First-principles data

[DFT-r2SCAN] Ta8V (I4/mmm), (100) surface, 9.7 Å film: electronic density of states near the Fermi level (within about 0.2 eV) = 0.823 states/eV per atom
[WC] Cd2Pb2PAs3 (C2): formation enthalpy = 0.09 eV atom⁻¹
[DFT-PBEsol] TiIr2In (P4/mmm, no. 123), (110) surface, 4.2 Å film: electronic density of states near the Fermi level (within about 0.2 eV) = 0.846 states/eV per atom
[MACE-MPA-0 (machine-learned potential)] SrAuP (P-6m2, no. 187): V/N = 23.4 Å^3/atom
[DFT-PBEsol] La2GaTe (R-3m), (11-20) surface, 4.3 Å film (remark: doubtful): electronic density of states near the Fermi level (within about 0.2 eV) = 1.042 states/eV per atom
[PBEsol+D3(BJ)] Ga3AlPAs3 (Pmm2, no. 25), Ga-site Cd (next to 3 As and 1 P), 1 in 12 (remark: doubtful: it includes the strain energy of another functional's geometry): substitution energy E_sub = 1.26 eV
[DFT-r2SCAN] Nb3S (C2, no. 5), S-site Se, 1 in 8: a-axis lattice constant = 11.49 Å, unit-cell parameter b = 10.34 Å, lattice parameter c = 4.892 Å, average distance from the impurity site to the 8 nearest atoms = 2.626 Å, ΔV/V (per-atom volumes) = 0.870 %
[DFT-PBEsol] La3Ni4Si2 (C2/m, no. 12), (110) surface, 14.9 Å film: work function Φ = 3.44 eV
[DFT-HSE06] CoAl3 (P4_2/mnm, no. 136): electronic density of states near the Fermi level (within about 0.4 eV) = 0.207 states/eV per atom
[r2SCAN+SOC] Ca2Pd2Au3 (C2/m), (001) surface, 12.8 Å film: electronic density of states near the Fermi level (within about 0.2 eV) = 0.339 states/eV per atom
[HISS] rubidium hexafluorobismuthate (R-3, no. 148), (11-20) surface, 7.8 Å film: computed bandgap energy = 6.47 eV
[r2SCAN+D3(BJ)] Hf3SnSSe7 (P3m1), neutral Se vacancy (site 3 of 7), 36-atom cell (remark: doubtful: the moment doesn't fit the electron count, so bands are partly filled on this k-mesh): net spin magnetisation per cell = 1.828 μB, largest atomic spin magnetic moment = 0.267 μB
[DFT-r2SCAN] Sc2Cu4Ga3Al (P-4m2, no. 115), Cu-site Ni (site 1 of 3), 1 in 16: electronic density of states near the Fermi level (within about 0.4 eV) = 0.492 states/eV per atom
[DFT-PBEsol] FeNiCu2 (P4mm, no. 99), (110) surface, 7.1 Å film: electronic density of states near the Fermi level (within about 0.2 eV) = 0.789 states/eV per atom, spin polarization near EF = -50.68 %, largest atomic spin magnetic moment = 2.817 μB
[DFT-HSE06] AgCuIn2Te4 (I-42m, no. 121), (100) surface, 9.5 Å film: average nearest-neighbor distance ⟨dNN⟩ = 2.651 Å, vertical distance between the film's topmost and bottommost nuclei = 10.11 Å, minimum interatomic distance = 2.567 Å
[HISS] NiTeO4 (Imma, no. 74), (110) surface, 8.5 Å film (remark: not the ground state): largest atomic spin magnetic moment = 1.105 μB
[DFT (LDA)] Ag2RhBr6 (P-31m, no. 162), neutral Br vacancy defect, 27-atom cell: electronic density of states near the Fermi level (within about 0.4 eV) = 0.659 states/eV per atom
[r2SCAN+SOC] Ru2Cl5I (Amm2, no. 38): electronic density of states near the Fermi level (within about 0.4 eV) = 0.658 states/eV per atom
[DFT-r2SCAN] Sc2ZrCo3 (P4/mmm, no. 123), (101) surface, 11.8 Å film: computed bandgap energy = 0.00 eV
[DFT-HSE06] BaNiGa2 (R-3m), (11-20) surface, 4.1 Å film: electronic density of states near the Fermi level (within about 0.2 eV) = 0.582 states/eV per atom
[DFT-PBEsol] Sc3HfAl8 (R3m, no. 160), Sc-site Y (next to 12 Al, 1 Hf and 3 Sc), 1 in 12: substitution energy E_sub = -0.07 eV
[DFT-r2SCAN] LaCu2F6 (C2/m, no. 12), (010) surface, 6.1 Å film: valence band maximum below the vacuum level = 4.98 eV
[DFT-HSE06] Ca2GaAl2 (C2/m, no. 12), Ga-site Zn, 1 in 6: substitution energy E_sub = 0.56 eV
[DFT (LDA)] ScAgF4 (P2_1/c, no. 14), (010) surface, 10.3 Å film: electron affinity χ = 4.50 eV
[HISS] copper indium sulfide (Pna2_1, no. 33), (010) surface, 11.6 Å film: computed Eg (direct) = 2.268 eV [lab value: bulk CuInS2 (chalcopyrite, I-42d): band gap = 1.5 eV]
[DFT-HSE06] La5PdCu2 (Fmmm, no. 69), neutral Cu on the Pd site, 32-atom cell: electronic density of states near the Fermi level (within about 0.4 eV) = 0.975 states/eV per atom
[PET-OMat-S (machine-learned potential)] Ca4Cd3Ag (Im-3m): formation enthalpy = -0.34 eV atom⁻¹
[DFT-r2SCAN] beta-magnesium pyrophosphate (C2/m, no. 12): ΘD (elastic) = 724.4 K
[DFT-HSE06] CdO (P63/mmc), (0001) surface, 9.5 Å film: computed bandgap energy = 1.65 eV [lab value: bulk CdO (Fm-3m): optical gap = 2.1 eV (mostly optical data, may exceed electronic gap)]
[mBEEF] Ga7P3Sb4 (Cm), B substituting for Ga (site 1 of 7), 1 in 21 (remark: doubtful: it includes the strain energy of another functional's geometry): substitution energy E_sub = 1.10 eV
[DFT-PBEsol] Pd3InAs (P1): a-axis lattice constant = 4.162 Å, unit-cell parameter b = 5.594 Å, lattice parameter c = 7.542 Å
[DFT (LDA)] TiIrPt (P6_3/mmc, no. 194): electronic density of states near the Fermi level (within about 0.2 eV) = 0.640 states/eV per atom